{"compound": "Nb₄AlSb₂", "space_group": "I4/mcm", "method": "DFT (r2SCAN)", "elastic stiffness constant C11 [GPa]": 205, "elastic stiffness constant C12 [GPa]": 77.2, "elastic stiffness constant C13 [GPa]": 72.9, "elastic stiffness constant C33 [GPa]": 295, "elastic stiffness constant C44 [GPa]": 77.8, "elastic stiffness constant C66 [GPa]": 83.1}
{"compound": "Ta₃VRu", "space_group": "C2/m", "method": "DFT (r2SCAN)", "elastic stiffness constant C44 [GPa]": 73.8, "elastic stiffness constant C55 [GPa]": 80.6, "elastic stiffness constant C66 [GPa]": 87.3, "elastic stiffness constant C15 [GPa]": -0.1, "elastic stiffness constant C25 [GPa]": 4.9, "elastic stiffness constant C35 [GPa]": 5.9}